La₂PtCuAs₂O₂ [#115] / r2SCAN / ωp 3.66 eV / root-mean-square Fermi velocity 5.28 ×10⁵ m/s / ρ0λ product 20.0 ×10⁻¹⁶ Ω m² / lowest Drude plasma frequency 0.55 eV / maximum plasma frequency 4.46 eV / product of bulk resistivity and mean free path (ρ0λ) along the optimal axis 13.5 ×10⁻¹⁶ Ω m²
intermetallic CaAg₇Ga₅ [#44] / r2SCAN / ωp 4.77 eV / root-mean-square Fermi velocity 7.07 ×10⁵ m/s / ρ0λ product 16.9 ×10⁻¹⁶ Ω m² / lowest Drude plasma frequency 3.58 eV / maximum plasma frequency 5.30 eV / product of bulk resistivity and mean free path (ρ0λ) along the optimal axis 13.6 ×10⁻¹⁶ Ω m²
strontium lanthanum selenide (SrLaSe₂) [#123] / r²SCAN+rVV10 / ωp 4.06 eV / root-mean-square Fermi velocity 7.22 ×10⁵ m/s / ρ0λ product 21.8 ×10⁻¹⁶ Ω m² / lowest Drude plasma frequency 3.92 eV / maximum plasma frequency 4.14 eV / product of bulk resistivity and mean free path (ρ0λ) along the optimal axis 20.9 ×10⁻¹⁶ Ω m²
intermetallic Co₅CuAl₆ [#65] / r2SCAN / ωp 4.33 eV / root-mean-square Fermi velocity 5.32 ×10⁵ m/s / ρ0λ product 15.5 ×10⁻¹⁶ Ω m² / lowest Drude plasma frequency 2.90 eV / maximum plasma frequency 5.18 eV / product of bulk resistivity and mean free path (ρ0λ) along the optimal axis 11.0 ×10⁻¹⁶ Ω m²
ScZr12Al3 [P4/mmm] / r2SCAN / ωp 2.73 eV / root-mean-square Fermi velocity 2.40 ×10⁵ m/s / ρ0λ product 17.6 ×10⁻¹⁶ Ω m² / lowest Drude plasma frequency 2.31 eV / maximum plasma frequency 2.92 eV / product of bulk resistivity and mean free path (ρ0λ) along the optimal axis 15.3 ×10⁻¹⁶ Ω m²
aluminum tungsten sulfide (AlW₄S₈) [#216] / r2SCAN / ωp 1.03 eV / root-mean-square Fermi velocity 1.06 ×10⁵ m/s / ρ0λ product 51.2 ×10⁻¹⁶ Ω m² / spin polarization P of the electric current -100 %
intermetallic NiRh₂Pd₂ [#164] / r2SCAN / ωp 6.07 eV / root-mean-square Fermi velocity 4.20 ×10⁵ m/s / ρ0λ product 6.63 ×10⁻¹⁶ Ω m² / lowest Drude plasma frequency 4.63 eV / maximum plasma frequency 6.68 eV / product of bulk resistivity and mean free path (ρ0λ) along the optimal axis 5.30 ×10⁻¹⁶ Ω m²
intermetallic Hf₃Pd₂PtGa₃ [#174] / r2SCAN / ωp 1.69 eV / root-mean-square Fermi velocity 2.18 ×10⁵ m/s / ρ0λ product 42.7 ×10⁻¹⁶ Ω m² / lowest Drude plasma frequency 1.13 eV / maximum plasma frequency 2.46 eV / product of bulk resistivity and mean free path (ρ0λ) along the optimal axis 23.6 ×10⁻¹⁶ Ω m²
PtAsS₄ [#12] / r²SCAN+rVV10 / ωp 1.93 eV / root-mean-square Fermi velocity 2.28 ×10⁵ m/s / ρ0λ product 31.9 ×10⁻¹⁶ Ω m² / lowest Drude plasma frequency 0.94 eV / maximum plasma frequency 2.98 eV / product of bulk resistivity and mean free path (ρ0λ) along the optimal axis 14.0 ×10⁻¹⁶ Ω m²
intermetallic Ta₅Ru₆Pd [#71] / r2SCAN / ωp 2.41 eV / root-mean-square Fermi velocity 2.63 ×10⁵ m/s / ρ0λ product 24.3 ×10⁻¹⁶ Ω m² / lowest Drude plasma frequency 2.03 eV / maximum plasma frequency 2.96 eV / product of bulk resistivity and mean free path (ρ0λ) along the optimal axis 14.9 ×10⁻¹⁶ Ω m²
Zr4SiAs [P4/mcc] / r2SCAN / ωp 3.29 eV / root-mean-square Fermi velocity 5.08 ×10⁵ m/s / ρ0λ product 25.1 ×10⁻¹⁶ Ω m² / lowest Drude plasma frequency 1.83 eV / maximum plasma frequency 5.08 eV / product of bulk resistivity and mean free path (ρ0λ) along the optimal axis 11.4 ×10⁻¹⁶ Ω m²
copper nickel sulfide (CuNi₂S₃) [#43] / r2SCAN / ωp 2.72 eV / root-mean-square Fermi velocity 2.73 ×10⁵ m/s / ρ0λ product 21.0 ×10⁻¹⁶ Ω m² / lowest Drude plasma frequency 1.98 eV / maximum plasma frequency 3.44 eV / product of bulk resistivity and mean free path (ρ0λ) along the optimal axis 15.6 ×10⁻¹⁶ Ω m²
intermetallic Li₂CoIn₈ [#123] / r2SCAN / ωp 4.66 eV / root-mean-square Fermi velocity 7.19 ×10⁵ m/s / ρ0λ product 17.2 ×10⁻¹⁶ Ω m² / lowest Drude plasma frequency 3.67 eV / maximum plasma frequency 5.08 eV / product of bulk resistivity and mean free path (ρ0λ) along the optimal axis 14.6 ×10⁻¹⁶ Ω m²
intermetallic Y₂Pd₅Zn₅ [#47] / r2SCAN / ωp 5.10 eV / root-mean-square Fermi velocity 6.11 ×10⁵ m/s / ρ0λ product 12.6 ×10⁻¹⁶ Ω m² / lowest Drude plasma frequency 4.37 eV / maximum plasma frequency 6.23 eV / product of bulk resistivity and mean free path (ρ0λ) along the optimal axis 8.62 ×10⁻¹⁶ Ω m²
intermetallic EuPd₃Al₂ [#191] / r2SCAN / ωp 4.55 eV / root-mean-square Fermi velocity 5.67 ×10⁵ m/s / ρ0λ product 16.9 ×10⁻¹⁶ Ω m² / lowest Drude plasma frequency 2.53 eV / maximum plasma frequency 7.03 eV / product of bulk resistivity and mean free path (ρ0λ) along the optimal axis 8.52 ×10⁻¹⁶ Ω m²
barium palladium phosphide (Ba₃Pd₂P₂) [#71] / r²SCAN+rVV10 / ωp 1.96 eV / root-mean-square Fermi velocity 3.60 ×10⁵ m/s / ρ0λ product 49.0 ×10⁻¹⁶ Ω m² / lowest Drude plasma frequency 0.70 eV / maximum plasma frequency 3.21 eV / product of bulk resistivity and mean free path (ρ0λ) along the optimal axis 18.9 ×10⁻¹⁶ Ω m²